Computed values

- Ge5Te4S (space group Imm2), (010) surface, ending in GeTe over Te, from the bulk band edges: DFT-HSE06 electron affinity χ 3.72 eV
- warwickite MgGaO(BO₃), (102)-oriented surface, MgGa-terminated, with MgGaO₈ beneath, from the bulk band edges: DFT-HSE06 electron affinity χ 2.63 eV
- ordered Ge₀.₁₂₅Si₀.₈₇₅ (100) (space group P4̄3m, no. 215), GeSi-terminated, with 2 Si beneath, from the bulk band edges: DFT-r2SCAN electron affinity χ 4.42 eV
- Al₂Ge₂O₇ (001) (space group C2/c, no. 15), Al-terminated, with 2 O beneath, from the bulk band edges: DFT-r2SCAN electron affinity χ 2.71 eV
- BiGa₂S₄ (100) (space group P4/nnc, no. 126), terminated by 2 S, with BiGa₂ beneath, from the bulk band edges: DFT-HSE06 electron affinity χ 3.74 eV
- rock-salt CaO (210) (space group Fm3̄m, no. 225), terminated by a half-occupied layer of CaO, with CaO beneath, from the bulk band edges: DFT-r2SCAN electron affinity χ 0.19 eV [observed: CaO (Fm-3m): electron affinity 0.8 eV (approximate)]
- KLi₂BO₃ (100) (space group Pnma, no. 62), K-terminated, with O beneath, from the bulk band edges: DFT-r2SCAN electron affinity χ -0.17 eV
- CdZn3Te4 (space group P-43m), (100) surface, ending in half a plane of Zn over 2 Te, from the bulk band edges: DFT-HSE06 electron affinity χ 3.43 eV